Computed values

Task: estimate the r²SCAN+rVV10 result for Pb7SeCl12 (R-3, #148).
Answer: density 4.77 g/cm³, energy above competing phases 102 meV/atom and cohesive energy 3.29 eV/atom

Q: What does r²SCAN+rVV10 give for alpha-BiAsO4?
A: The density is 7.26 g/cm³, the energy above competing phases is 9 meV/atom and the cohesive energy is 4.33 eV/atom.
Measurements on it find a density of 7.14 g/cm³ (monoclinic, 298 K).

Task: estimate the DFT (r2SCAN) result for Sc4GeS3 (I4/mmm).
Answer: density 3.90 g/cm³, energy above competing phases -6 meV/atom, cohesive energy 5.46 eV/atom and states at Fermi level 0.37 per eV per atom

Task: estimate the DFT (r2SCAN) result for Ti10Ga3Sb3 (P-62m).
Answer: density 6.23 g/cm³, energy above competing phases 48 meV/atom, cohesive energy 4.48 eV/atom and states at Fermi level 0.61 per eV per atom

Q: What does DFT (r2SCAN) give for Ta2ReB2 (P4/mbm, #127)?
A: The density is 15.89 g/cm³, the energy above competing phases is -37 meV/atom, the cohesive energy is 7.94 eV/atom and the states at Fermi level is 0.30 per eV per atom.

Q: What does DFT (r2SCAN) give for LiYTe2 (R-3m, #166)?
A: The density is 5.03 g/cm³, the energy above competing phases is -28 meV/atom and the cohesive energy is 4.10 eV/atom.

Q: What does r²SCAN+U give for Ni2SiO4 (Pnma, #62)?
A: The density is 4.89 g/cm³ and the energy above competing phases is -8 meV/atom.
Measurements on Ni2SiO4 (Pnma) find a density of 4.921 g/cm³ (olivine, from X-ray cell).

Q: What does DFT (r2SCAN) give for ZrTaN (P4/nmm)?
A: The density is 10.95 g/cm³, the energy above competing phases is 33 meV/atom, the cohesive energy is 7.42 eV/atom and the states at Fermi level is 0.47 per eV per atom.

Task: estimate the DFT (r2SCAN) result for Er4UC4 (I4/m, #87).
Answer: density 10.24 g/cm³, energy above competing phases 29 meV/atom and states at Fermi level 0.38 per eV per atom

Q: What does DFT (r2SCAN) give for Li3AgGa (P21/m)?
A: The density is 4.21 g/cm³, the energy above competing phases is 8 meV/atom, the cohesive energy is 2.34 eV/atom and the states at Fermi level is 0.24 per eV per atom.

Task: estimate the DFT (r2SCAN) result for HfZr3N4 (P-3m1, #164).
Answer: density 8.80 g/cm³, energy above competing phases 0 meV/atom, cohesive energy 7.28 eV/atom and states at Fermi level 0.08 per eV per atom

Q: What does r²SCAN+rVV10 give for forsterite (Mg2SiO4) (Pnma)?
A: The density is 3.26 g/cm³, the energy above competing phases is -24 meV/atom and the cohesive energy is 5.96 eV/atom.
In the lab, Mg2SiO4 (Pnma) shows a density of 3.22 g/cm³ (olivine).